{"compound": "ScSeS", "space_group": "P-1", "method": "mTASK", "theoretical band gap [eV]": 1.64}
{"compound": "Al2As6Ga5InP2", "space_group": "Fmm2, no. 42", "system": "(001) biaxial strain, ε = -4.5%", "method": "HSE06", "theoretical band gap [eV]": 1.49}
{"compound": "Hf2SnS4Se2", "space_group": "P3m1", "system": "+1.5% biaxial strain in the (0001) plane, other dimensions held", "method": "HSE06+D3(BJ)", "theoretical band gap [eV]": 1.43}
{"compound": "2H-CrCuO2", "system": "uudd state", "method": "HSE06", "theoretical band gap [eV]": 3.17, "measured": "CrCuO2 (R-3m): band gap 3.2 eV"}
{"compound": "S4VY", "space_group": "I4_1/a, no. 88", "method": "HSE06", "theoretical band gap [eV]": 1.36}
{"compound": "ClOV", "system": "free-standing 2D crystal, both in-plane lattice constants changed by +1.2%", "method": "r2SCAN", "theoretical band gap [eV]": 0.26}
{"compound": "C26H12Br4GaS14", "space_group": "P21/m", "system": "-1.6% biaxial strain in the (001) plane", "method": "r2SCAN+D3(BJ)", "theoretical band gap [eV]": 0.00}
{"compound": "Co4NbTi5", "space_group": "P4/mmm, no. 123", "method": "PBEsol", "theoretical band gap [eV]": 0.00}